Calculated properties

| Compound | System | Theory | Remark | Lower limit of log₁₀[r_uptake(H-terminated Ge)/r_uptake(SiO₂)] at 400 °C | Lower limit of log₁₀[r_uptake(H-terminated Ge)/r_uptake(SiO₂)] at 500 °C | Lower limit of log₁₀[r_uptake(H-terminated Ge)/r_uptake(SiO₂)] at 600 °C | Upper limit of the log10 uptake rate ratio, H-terminated Ge vs. SiO₂, at 400 °C | Upper limit of the log10 uptake rate ratio, H-terminated Ge vs. SiO₂, at 500 °C | Upper limit of the log10 uptake rate ratio, H-terminated Ge vs. SiO₂, at 600 °C |
|---|---|---|---|---|---|---|---|---|---|
| Ge(100)-(2×1), with one H on each dimer atom versus amorphous SiO2 with 4.1 OH per nm² | initial uptake of SiHCl3 with no inhibitor, precursor at 10 Pa | transition-state theory on rev-vdW-DF2//r²SCAN+rVV10 (no better than guessing on published processes) | this method missed its lab check on sticking probabilities; first steps on ideal surfaces, not a film's selectivity; one patch of a glass that a learned potential made; the limits are for a further step that takes 1 s or no time; the slab has a lower form; this approach missed its lab check on selectivity; uptake on SiO2 may be too low | -5.6 | -4.6 | -3.8 | -3.4 | -2.7 | -2.1 |